Computed values

We ran DFT (PBEsol) on phosphorus incorporated on the oxygen sublattice (P_O) (site 2 of 3) in Cs3AlO3 (P21/c) (sublattice concentration 1/12) and found that its substitution energy E_sub is 5.1 eV.

When the (001) surface of Ni2CuSn (Cmcm) (4.3 Å slab) is calculated with DFT-LDA, the N(E) within ~0.2 eV of EF is 0.630 states/eV per atom.

We ran SCAN on Al2GaAs3 (P3m1) and found that its computed electronic band gap is 1.4 eV.

We ran SevenNet-l3i5 (machine-learned potential) on the (001) surface of nickel tungsten oxide (NiWO4) (P2/c) (9.9 Å slab) and found that its specific surface energy is 1.1 J m-2.